Compound & System & Method & Remark & Direct multiphonon capture cross-section at 300 K (electron capture at charge +2) [cm²] \\
\hline
monoclinic HfO$_{2}$ & $\mathrm{W_{Hf}}$–$\mathrm{H_{i}}$ pair, μ$_{tot}$(q = +2) = 1 μB, μ$_{tot}$(q = +1) = 2 μB, q = +1 in a metastable atomic configuration & HISS + one-dimensional multiphonon theory with HSE06 coupling & the pair isn't bound at some charges; other routes probably dominate; such values missed their lab check badly, and real capture can be far faster & 2.7e-20 \\